Computed values

HSE06 predicts that BiNi2GaO6 (space group R3, rhombohedral) has an energy of formation of -1.2 eV/atom.

PBEsol gives SrAu4Sn (space group F-43m) an energy of formation of -0.4 eV/atom.

PET-OMAD-S (machine-learned potential) predicts that ZrNbV4 (space group Cm, monoclinic) has an energy of formation of 0.0 eV/atom.

PBEsol gives Al3In2P2Sb3 (space group Cm, monoclinic) an energy of formation of -0.2 eV/atom.

r2SCAN predicts that Mg4Zr4CuPd7 (space group Cm, monoclinic) has an energy of formation of -0.6 eV/atom.

LDA predicts that Bi2AlSbTe6 (space group Pm, monoclinic) has an energy of formation of -0.2 eV/atom.

LDA predicts that CSi4 (space group I41/amd, tetragonal) (remark: doubtful: it includes the strain energy of another functional's geometry) has an energy of formation of 0.2 eV/atom.

PBEsol gives Ag2SiTe3 (space group Cm) an energy of formation of 0.1 eV/atom.

PBEsol gives Fe2PtAl3 (space group P4/mmm, tetragonal) an energy of formation of -0.6 eV/atom.

HSE06 gives CsBe4As3 (space group P4/mmm, tetragonal) (remark: doubtful: it includes the strain energy of another functional's geometry) an energy of formation of -0.3 eV/atom.

r2SCAN+D3(BJ) predicts that CaCu2Se2 (space group P-3m1) (remark: doubtful: it includes the strain energy of another functional's geometry) has an energy of formation of -1.0 eV/atom.

RPA@r2SCAN gives Al2B2P3As (space group P3m1, trigonal) an energy of formation of -0.3 eV/atom.